At the HSEsol level, Pd3AsSe (C2/m) shows a calculated band gap of 0.0 eV. At the LDA level, KRhSe₂ (P3̄m1) shows a me* of 0.32 m0.